NbSrO3 (C2/m), N_O (4-fold site), 1/18 substitution by DFT-LDA → lattice constant a 7.906 Å, lattice constant b 7.929 Å, lattice constant c 4.011 Å, mean distance from the doped site to its 2 nearest neighbours 1.953 Å, change in volume per atom 0.118 %